Calculated properties

Crystal & Space group & Theory & Volume [Å³ per atom] \\
\hline
SrY$_3$Si$_4$ & Pmmn & r²SCAN+rVV10 & 22.9 \\